Calculated properties

[DFT-PBEsol] orthorhombic Zr4V4Al3Ga (Amm2): density = 5.814 g/cm³, mean distance to the nearest neighbour = 2.667 Å, lattice constant a = 5.251 Å, lattice constant b = 5.251 Å, lattice constant c = 14.90 Å, mean distance from the V site to its 8 nearest neighbours = 2.628 Å
[HISS] orthorhombic Ga2Al2PSb3 (Pmm2): calculated smallest direct gap = 1.175 eV
[DFT-r2SCAN] Be3CdTe4 (P-43m): density = 5.264 g/cm³, mean distance to the nearest neighbour = 2.528 Å, lattice constant a = 5.896 Å, mean distance from the Be site to its 4 nearest neighbours = 2.497 Å
[DFT-r2SCAN] HfTiMoCu (P4mm): resistivity at 300 K = 30 μΩ cm
[HSE12] tetragonal ZnLi3 (I4/mmm), on the lattice of ZnAl3: calculated band gap = 0.0 eV
[rev-vdW-DF2] tetragonal Sc3RuPt2 (P4/mmm): density of states within about 0.4 eV of the Fermi level = 0.445 states/eV per atom
[DFT-PBEsol] tetragonal Co4Ga3Ge (P4/mmm), +1% uniaxial strain along [110], other dimensions held (remark: without LO-TO splitting): highest zone-center phonon frequency = 242 cm⁻¹
[DFT-PBEsol] tetragonal Ag2HgO4 (I41/a) (remark: doubtful: two programs disagree under PBEsol): hole mass (harmonic mean over directions) = 2.405 m_e, elastic constant C33 = 152.0 GPa
[DFT-PBEsol] monoclinic BaCuAgSnGe (C2), on the lattice of BaAuAgSnGe: mean distance to the nearest neighbour = 2.823 Å, mean distance from the Cu site to its 4 nearest neighbours = 2.687 Å
[LC-ωPBE] orthorhombic InGa4P5 (Imm2): calculated smallest direct gap = 6.609 eV
[DFT-r2SCAN] tetragonal ScNbSi (P4/nmm): volume = 19 Å³ per atom
[PET-MAD-S 1.6 (machine-learned potential)] monoclinic Cu2HgGeTe3Se (Cm): formation energy = -0.2 eV per atom
[r2SCAN+rVV10] tetragonal VNi5 (P4/mmm): density of states within about 0.2 eV of the Fermi level = 1.099 states/eV per atom, spin polarisation near the Fermi level = -48.55 %, largest spin moment on one atom = 0.791 μB
[DFT-r2SCAN] tetragonal TiW (P4/nmm): density of states within about 0.2 eV of the Fermi level = 1.336 states/eV per atom, mean Fermi velocity = 3.317 10⁵ m/s, shear modulus (Hill average) = 68.90 GPa, Young's modulus (Hill average) = 183.7 GPa, elastic constant C11 = 335.5 GPa, elastic constant C12 = 116.1 GPa
[DFT-PBEsol] tetragonal Y2ZrP3 (I4/mmm): elastic constant C33 = 272.5 GPa, elastic constant C44 = 51.63 GPa, Poisson's ratio (Hill average) = 0.227, longitudinal speed of sound in a polycrystal = 6.457 km/s, transverse speed of sound in a polycrystal = 3.837 km/s, elastic Debye temperature = 462.8 K
[PET-OMat-S (machine-learned potential)] trigonal Ba2Pt3 (P-3m1): highest zone-centre vibration of the computed cell = 158.6 cm⁻¹